Computed values

1. SrPtZn in Pnma: DFT (r2SCAN) width of the photon-energy interval showing hyperbolic behaviour 0.00 eV, C* 10, L* value 79, CIELAB a* -7, CIELAB b* 7, lowest principal plasma energy 3.74 eV
2. PtTa in P4/mmm, No. 123: phonons alone in PBEsol, at 300 K electron MFP at 300 K 9.4 nm